DFT results

Ge [No. 227], ordered alloy with Se substituting for 1 of 16 Ge atoms, neutral Ge15Se cell of symmetry F-43m
functional: GGA-PBEsol
average lattice constant a (per host unit cell): 5.731 Å

Ru [No. 194], ordered alloy with Mo substituting for 1 of 16 Ru atoms, neutral Ru15Mo cell of symmetry P-6m2
functional: GGA-PBEsol
average lattice constant a (per host unit cell): 2.698 Å
c_avg (host-cell basis): 4.264 Å

W [No. 229], ordered alloy with Rh substituting for 1 of 16 W atoms, neutral W15Rh cell of symmetry Pm-3m
functional: RPBE
average lattice constant a (per host unit cell): 3.190 Å

Mo [Im-3m], ordered alloy with Li on 1 of 16 Mo sites, neutral Mo15Li cell of symmetry Pm-3m
functional: RPBE
average lattice constant a (per host unit cell): 3.164 Å

Cu [No. 225], ordered alloy with Sc substituting for 1 of 16 Cu atoms, neutral Cu15Sc cell of symmetry Im-3m
functional: RPBE
average lattice constant a (per host unit cell): 3.733 Å